- TaWNb2P4 (Fmm2): PBEsol compression modulus 217 GPa
- Al3Cu2Y (P6/mmm, no. 191): PET-OMAD-S (machine-learned potential) compression modulus 95 GPa
- Sn2NiBa (R-3m, no. 166): MACE-MPA-0 (machine-learned potential) compression modulus 46 GPa
- CdHgZn6S8 (P3m1): Stillinger-Weber (force field) compression modulus 82 GPa
- Sn2Ge4Si3C3 (Cm): PBEsol compression modulus 94 GPa
- Y3NiAg2 (P4/mmm): PBEsol compression modulus 81 GPa
- AlAgSiTe2Se2 (C2, no. 5): PBEsol compression modulus 36 GPa
- Cu2In4Ni (I4/mmm, no. 139): SevenNet-0 (machine-learned potential) compression modulus 88 GPa
- LiPt2Au9 (P-3m1): HSE06 compression modulus 146 GPa
- Mg4Zn3CdIn4 (P-43m): PET-OMat-S (machine-learned potential) compression modulus 43 GPa
- MgSbSe2Br (C2/m, no. 12): PET-OMat-S (machine-learned potential) compression modulus 21 GPa
- Mn2GaGe (I4mm): PBEsol compression modulus 166 GPa